triclinic magnesium pyroborate was studied in derived from a search for surface states (r2SCAN), where its surface band gap as a percentage of the bulk gap at the semi-local level equals 83 %.
Al$_2$ZnMgGeTe$_3$ (space group Pmm2) was studied in derived from a search for surface states (r2SCAN), where its surface band gap as a percentage of the bulk gap at the semi-local level equals 45 %.
Within derived from a search for surface states (r2SCAN), AgGePH3I3 (space group Cc) is found to have a surface band gap as a percentage of the bulk gap at the semi-local level of 100 %.
HfTe3O8 (space group Ia-3) was studied in derived from a search for surface states (r2SCAN) (remark: may differ on a face or cut of like energy; the crystal distorts in a learned potential), where its surface band gap as a percentage of the bulk gap at the semi-local level equals 87 %.